Simulation summary

* gaseous BMe2(acac), name: (acetylacetonato)dimethylborane: ωB97M-V//ωB97X-D3(BJ) C 2p contribution to the orbital occupied by the extra electron at the optimized anion geometry 66 %, O 2p contribution to the orbital occupied by the extra electron at the optimized anion geometry 20 %, H 1s contribution to the orbital occupied by the extra electron at the optimized anion geometry 9 %, portion of the geometry-optimised anion's extra-electron orbital falling outside the shells occupied in the free atoms 4 %, root-mean-square radius of the excess electron's orbital at the optimized anion geometry 2.0 Å